When Bi replacing Y (Bi(Y)) in ScY3O6 [No. 148] (1 in 12) is calculated with HISS, the calculated widest gap in the density of states around EF is 5.568 eV and the calculated electronic gap between occupied and empty levels is 5.568 eV.